Computed values

PBEsol run on hydroxylated monoclinic HfO2(-111), with 2.3 terminal OH and 2.3 bridging OH per nm², band of the antisymmetric Mo-O stretch of O bonded to Hf and Mo (mixed with the bend of OH bonded to two Hf; the lower in wavenumber of 2 such; one mode per cell) at the reacting site after the step O-H* + O-MoO2Cl* → (O)2MoO2* + HCl (earlier: MoO2Cl2 binds at O-H and loses Cl as HCl), 1.3 nm² cell (remark: such values missed their lab check in r2SCAN+rVV10; other bonds also changed, which the equation doesn't show; the product may have lower forms) finished: vibrational frequency in the harmonic approximation = 696 1/cm
r2SCAN run on hexagonal La2O3 (P-3m1), Al on La's site next to a vacancy of O, charge +1, at a 6-fold site of O, C1 but nearly Cs symmetry, local vibrational mode: the 2nd highest of 4, mainly a stretch of O-Al (remark: its lab check passed, but had no case like this) finished: vibrational frequency in the harmonic approximation = 665 1/cm, harmonic wavenumber after ¹⁶O → ¹⁸O isotopic substitution of one oxygen atom 1.80 Å from the defect's aluminum = 645 1/cm
HSE06 at r2SCAN's lattice run on zinc-blende CdTe (F-43m), F on Te's site next to a vacancy of Cd, charge +1, Cs symmetry, local vibrational mode: the highest of 2 found about its light atoms, an asymmetric Cd-F-Cd stretch (remark: the structure may be metastable in r2SCAN) finished: vibrational wavenumber in the harmonic approximation using a cell with 64 sites and a single k point = 348 1/cm
PBEsol run on NH₂/NH-terminated β-Si₃N₄(0001) (6.0 NH₂ nm⁻², 6.0 NH nm⁻²), band of the Si-N stretch of NH2 bonded to Si (mixed with the motion of the slab's own bonds; 4 modes per cell) at the reacting site after the step Mo(CO)6 → Mo(CO)5* + CO, cell area 1.5 nm² (remark: such values missed their lab check in r2SCAN+rVV10; the product may have lower forms) finished: intensity-weighted ⟨ν̃_harm⟩ = 830 1/cm
rev-vdW-DF2 run on Q³ α-cristobalite SiO₂(101) surface (4.9 SiOH nm⁻²), band of the bend of OH bonded to Si (mixed with the Si-O stretch of OH bonded to Si; motion of the slab's own bonds; one mode per cell) at the reacting site before the step O-H* + Hf(MeCp)2Me(OMe) → O-Hf(MeCp)Me(OMe)* + MeCpH, cell area 1.6 nm² (remark: such values missed their lab check in r2SCAN+rVV10) finished: vibrational frequency in the harmonic approximation = 976 1/cm
HSE06 at r2SCAN's lattice run on ZnO, Al_Zn–Ag_Zn, charge +1, C1 symmetry, local vibrational mode: the highest of 8, mainly a stretch of O-Al (remark: its lab check passed, but had no case like this) finished: vibrational frequency in the harmonic approximation = 752 1/cm
rev-vdW-DF2 run on O-capped TiN(111), 1 ML O at next-layer N sites, H on one O in three, band of the antisymmetric Ti-O stretch of O bonded to three Ti (16 modes per cell), cell area 0.9 nm² (remark: such values missed their lab check in r2SCAN+rVV10; an idealized termination) finished: intensity-weighted ⟨ν̃_harm⟩ = 407 1/cm
r2SCAN+rVV10 run on Si(110) with adsorbed H covering the rest of the surface, loss peak (mostly the Si-H stretch of SiH bonded to three Si) in the infrared difference spectrum (after less before, reacting groups only, field normal to the surface, 20 cm-1 line width) of the step Si2H6(g) → SiH3* + SiH3* (at two bonded surface atoms (bare Si and bare Ge)), cell area 1.3 nm² (remark: the product may have lower forms) finished: vibrational frequency in the harmonic approximation = 2140 1/cm
rev-vdW-DF2 run on OH-terminated monoclinic ZrO₂(001) (7.5 bridging OH nm⁻²), band of the bend of OH bonded to two Zr (the 4th highest in wavenumber of 4 such; one mode per cell) at the reacting site after the step O-H* + MoO2Cl2 → O-MoO2Cl* + HCl, cell area 1.1 nm² (remark: such values missed their lab check in r2SCAN+rVV10; the product may have lower forms; less sure, as it couples to atoms that were held) finished: vibrational frequency in the harmonic approximation = 620 1/cm
rev-vdW-DF2 run on pristine Mo(110) slab, band of the antisymmetric W-F stretch of F bonded to Mo and W (the lower in wavenumber of 2 such; one mode per cell) at the reacting site before the step WF4* → WF3* + F* (earlier: WF6 dissociates at its bond to F, then the fragment gives F to the face), cell area 1.1 nm² (remark: such values missed their lab check in r2SCAN+rVV10) finished: vibrational frequency in the harmonic approximation = 475 1/cm
rev-vdW-DF2 run on (OH + H)/Ge(100)-(2×1) with one pair on every dimer and all pairs oriented alike along the row, band of the N-C stretch of CH2 bonded to C and N (mixed with the C-C stretch of CH3 bonded to C; rock of CH3 bonded to C; 2 modes per cell) at the reacting site after the step O-H* + Hf(NEtMe)4 → O-Hf(NEtMe)3* + HNEtMe, cell area 1.3 nm² (remark: the product may have lower forms) finished: intensity-weighted ⟨ν̃_harm⟩ = 866 1/cm
r2SCAN+rVV10 run on pristine Ir(111) slab, band of the antisymmetric Ga-C stretch of CH3 bonded to Ga (one mode per cell) at the reacting site after the step GaMe3 → GaMe2* + Me*, cell area 1.0 nm² (remark: such values missed their lab check in r2SCAN+rVV10; the product may have lower forms) finished: vibrational frequency in the harmonic approximation = 535 1/cm, ω_harm (D in place of H) = 493 1/cm